Crystal; Symmetry; Method; Average distance from Ir to its 10 nearest neighbors [Å]; Average distance from Pt to its 10 nearest neighbors [Å]
IrPtPd₂Ge₄; Pm; DFT-r2SCAN; 2.705; 2.744